[DD-PBE0 on HSE06 geometries] Ga1 N1, complex formed by iron at the gallium position and a beryllium interstitial (Fe_Ga–Be_i), charge +1, spin 2, about Cs symmetry, nucleus: Ga with 4 N at 1.94 to 1.95 Å, 2.9 Å from the atom with the most spin: ⁶⁹Ga quadrupole coupling constant = -4.86 MHz, site spin magnetisation (Voronoi-cell integration) = 0.010 electrons
[DD-PBE0 on HSE06 geometries] beta-Ga2O3 (C2/m), complex formed by fluorine at the oxygen position and lithium at the gallium position (F_O–Li_Ga), charge 0, spin 1/2, on the Ga site with 4 O at a mean 1.84 Å and the O site with 3 Ga at a mean 1.91 Å, about C1 symmetry, nucleus: Ga with 6 O at 1.92 to 2.08 Å, 2.02 Å from the atom with the most spin: ⁶⁹Ga quadrupole coupling constant = -10.2 MHz, site spin magnetisation (Voronoi-cell integration) = -0.006 electrons